Calculated properties

HSE06 on r2SCAN geometries predicts that an In atom (neighbours O at 2.08, 2.16, 2.20, 2.28 and 2.31 Å; nearest metal Ga at 3.01 Å; 2.01 Å from the defect) at an O vacancy (charge +1; the missing O was bonded to 2 In and 2 Ga; nearest metals Ga at 1.9 Å, In at 2.0 Å, In at 2.6 Å, Ga at 2.7 Å and Zn at 3.0 Å) in amorphous indium gallium zinc oxide with an atomic ratio of In:Ga:Zn = 2:3:1 (remark: a learned potential made the glass; this form is never the stable one in HSE06) has a net s spin on the atom (in its PAW sphere) of 0.053 electrons, a net p spin on the atom (in its PAW sphere) of 0.044 electrons and a net d spin on the atom (in its PAW sphere) of 0.011 electrons.
PBE0-D3(BJ)//ωB97X-D3(BJ) gives the gas-phase dissociative electron attachment e⁻ + MoMeCl → MoCl + CH3⁻ (remark: not checked against measurements) a thermochemical threshold energy at 0 K of 2.37 eV.
DD-RSH-CAM predicts that Ru on the Ta site (Ru_Ta) in N5Ta3 in #63 (Wyckoff position 8f, coordinated by 6 N at 2.09 Å on average) has a zero phonon line (hole capture at charge -1) of 1.28 eV, a relaxation energy (hole capture at charge -1) of 0.45 eV, a mean phonon energy (hole capture at charge -1) of 72 meV, a lower bound on the Huang Rhys factor (hole capture at charge -1) of 6.2, a classical barrier to nonradiative capture (hole capture at charge -1) of 0.39 eV and an emission peak if radiative (hole capture at charge -1) of 0.83 eV.
harmonic transition-state theory on rev-vdW-DF2 predicts that the reaction Al(N(CH3)2)2(Cp)* → Al(N(CH3)2)2* + (Cp)* on Al/Co-terminated CoAl(110) (remark: this method missed its lab check on barriers) has a log10 of the backward rate constant in s⁻¹ (300 °C, per site at unit coverages) of 8.3 and a log10 of the reaction probability per collision from the gas (300 °C) of 0.0.
transition-state theory on optB88-vdW//r2SCAN+rVV10 predicts that the reaction [C4H9S]* + MoO2Cl2 → Cl* + [C4H9S]MoO2Cl at a full inhibitor layer of butanethiol (bound by BuSH → C4H9S* + H*; 0.8 per nm²) on adsorbate-free amorphous HfO2 (1.19 nm² slab cell, gas phase at 10 Pa) (remark: not checked against measurements; an unconfirmed saddle; in the adsorbed product the ligand only bridges to the surface; one patch of a glass that a learned potential made; with estimated vibrations) has a log10 of the reverse rate constant in s⁻¹ (400 °C) of 7.8.
r2SCAN molecular dynamics predicts that the recoil ejection of O(CH3) from the surface of α-cristobalite SiO2(101) with 4.9 OCH3 per nm² (O(CH3) with 1 O-Si bond to the surface given a translational kick straight out along the normal, its O starting 1.83 Å under the highest atom, in a 1.63 nm² cell at 0 K) (remark: not checked against measurements; the threshold for a recoil of one of its atoms alone could be quite different) has a threshold recoil energy of 7.04 eV and a ratio of the threshold recoil energy to the frozen-atom removal energy of 1.30.
HSE06 hybrid DFT predicts that Si on the As site (Si_As) in AsIn has a distance from the Si atom to its nearest neighbour, In (charge 0) of 2.55 Å and a displacement of the Si atom from the lattice site (charge 0) of 0.00 Å.
LAK on r2SCAN geometries gives a Zn atom (bonded to 4 O at 1.90 to 2.10 Å) in amorphous Ga-Zn-O with Ga:Zn = 5:1 (undefected host, quenched structure no. 1) (remark: such values missed their lab check; a learned potential made the glass) a quadrupole coupling C_Q of ⁶⁷Zn of 27.4 MHz.
r2SCAN meta-GGA predicts that a substitutional S impurity neighboring O in an interstitial position (S_Si–O_i) in Si (q = +1, point group C1) has a mean distance from O to 2 Si neighbours (for the defect's O, 64-site cell, one k-point) of 1.620 Å, a mean distance from S to 2 Si neighbours (for the defect's S, 64-site cell, one k-point) of 2.282 Å and a net spin moment of 1 μB.
rev-vdW-DF2 predicts that Cu(CF3C(O)CC(CF3)O)(vtms) adsorbed on Al-terminated θ-CuAl2(001) (vtms: vinyltrimethylsilane, SiC5H12) has a net Bader charge on the adsorbate of -4.87 e, a work function change on adsorption (one adsorbate per 1.83 nm²) of 0.48 eV and a highest harmonic wavenumber of the adsorbate of 3013 cm-1.
B3LYP-D4/C-PCM predicts that the fifth transition state in the aqueous cleavage of the Si-N bond of Si(NHSiH3)3-NH2 (a cluster model of silicon nitride) by HF with H3PO4 (3 further explicit waters, etchant at 1 mol/L, its parts already together, associative path; at this point: H transfer) has a Si-N distance (bond to the leaving group) of 1.986 Å and a magnitude of the imaginary frequency of 707 cm-1.
a mean-field microkinetic model on optB88-vdW//rev-vdW-DF2 (worse than guessing on published processes) predicts that the Rh(Me-amd)(CO)2/CH3OH process for thermal Rh ALD on Rh(111) (doses: 10 Pa for 2 s then 100 Pa for 10 s, with 5 s purges, Me-amd: N,N'-dimethylacetamidinate) (remark: this model missed its lab check; the model has no sink for the precursor's carbon, so any that stays limits growth; no growth of Rh, with solid C favoured; that may be false, as this functional puts deposition too far uphill) has a net Rh growth per cycle (100 °C) of 0.011 atoms/nm² and a net Rh growth per cycle (200 °C) of 0.035 atoms/nm².